Formula	Case	Functional	Remark	Transition level below conduction band (+2/0) [eV]	Transition level above valence band (+2/0) [eV]
self-trapped holes (a peroxide at charge +2) in amorphous InGaZnO4	on atoms within a few Å of an O site at the top of the valence band, originally bonded to Ga at 1.79 Å, Zn at 1.90 Å, Zn at 2.05 Å	HISS	a learned potential made the glass; not checked against measurements, and a related check on crystals missed; one site in one model	2.03	1.24